First-principles data

| crystal | symmetry | method | remark | result |
|---|---|---|---|---|
| Y$_4$N$_2$S$_2$Se | C2/m | PBEsol | - | hole mass (harmonic mean over directions) 0.614 m_e |
| triclinic Ga₂SSeTe₂Zn | #1 | r2SCAN | - | hole mass (harmonic mean over directions) 0.329 m_e; highest zone-centre vibration of the computed cell 318.9 cm⁻¹; energy of mixing from ZnGa2S2Te2 and ZnGa2Se2Te2 in the P1 structure 1.106 meV/atom |
| Cd2Hg2Se3Te | P3m1 | HSE06 | doubtful: the gap is so narrow that the bands may be inverted | hole mass (harmonic mean over directions) 0.122 m_e |
| CsNaCl2 | P4/nmm | r2SCAN | doubtful | hole mass (harmonic mean over directions) 1.983 m_e |
| Ga$_3$Al$_4$P$_3$As$_4$ | R3m | r2SCAN+rVV10 | - | hole mass (harmonic mean over directions) 0.264 m_e |
| BaSrCaF6 | Imm2 | optB88-vdW | doubtful | hole mass (harmonic mean over directions) 3.503 m_e |
| NaH$_3$N$_3$C$_3$O$_3$Cl | R3m | r2SCAN | doubtful | hole mass (harmonic mean over directions) 7.156 m_e |
| NbRhSi | F-43m | r2SCAN | - | hole mass (harmonic mean over directions) 0.411 m_e; shear modulus (Hill average) 84.06 GPa; Young's modulus (Hill average) 221.2 GPa; elastic constant C11 282.8 GPa; elastic constant C12 159.1 GPa |
| GaPSiS | P3m1 | LDA | - | hole mass (harmonic mean over directions) 0.395 m_e |
| NaLiSe | F-43m | PBEsol+SOC | - | hole mass (harmonic mean over directions) 0.647 m_e |
| Li$_4$TeS$_3$ | P1 | PBEsol | - | hole mass (harmonic mean over directions) 0.718 m_e; shear modulus (Hill average) 13.83 GPa; Young's modulus (Hill average) 36.10 GPa; highest zone-centre vibration of the computed cell 457.9 cm⁻¹; energy of mixing from LiS and LiTe in the P-1 structure 26.73 meV/atom; Poisson's ratio (Hill average) 0.305 |
| YAlF$_6$ | Fm$\bar{3}$m | mBEEF | doubtful | hole mass (harmonic mean over directions) 4.012 m_e |
| SnSi$_4$C$_5$ | I$\bar{4}$ | GFN1-xTB (tight binding) | - | hole mass (harmonic mean over directions) 0.778 m_e |
| AgBS$_2$ | C2/c | r2SCAN+rVV10 | - | hole mass (harmonic mean over directions) 0.790 m_e |
| SnSi5C6 | P31m | LDA | - | hole mass (harmonic mean over directions) 0.700 m_e |
| CaMgBiI | R-3m | mBEEF | - | hole mass (harmonic mean over directions) 0.330 m_e |
| Mg$_2$ZnBN$_3$ | P6$_3$/mmc | r2SCAN | - | hole mass (harmonic mean over directions) 0.469 m_e |
| MgAl$_2$SnO$_6$ | P$\bar{3}$m1 | r2SCAN+D3(BJ) | - | hole mass (harmonic mean over directions) 1.368 m_e |
| HgTlAs$_3$O$_6$ | R3 | vdW-DF | - | hole mass (harmonic mean over directions) 1.117 m_e |
| ZnSnSbP | Cc | HSE06 | - | hole mass (harmonic mean over directions) 0.125 m_e; energy of mixing from ZnSnP2 and ZnSnSb2 in the I-42d structure 27.42 meV/atom |
| Fr$_2$Mn$_2$BrCl$_5$ | Amm2 | PBEsol | not the ground state; doubtful | hole mass (harmonic mean over directions) 1.660 m_e |
| rhombohedral AgCl₆InLi₂ | R3 | PBEsol | - | hole mass (harmonic mean over directions) 2.163 m_e; shear modulus (Hill average) 10.25 GPa; Young's modulus (Hill average) 27.82 GPa; elastic constant C11 48.87 GPa; elastic constant C12 26.42 GPa |
| LiCdAlTe3 | Cm | SCAN | doubtful | hole mass (harmonic mean over directions) 0.430 m_e |
| In$_3$P$_2$As | Imm2 | r2SCAN | - | hole mass (harmonic mean over directions) 0.129 m_e |